| compound | case | theory | calculated direct band gap [eV] |
|---|---|---|---|
| 2H-WTe2 | +2% uniaxial strain along [0001] | r2SCAN+rVV10 | 1.093 |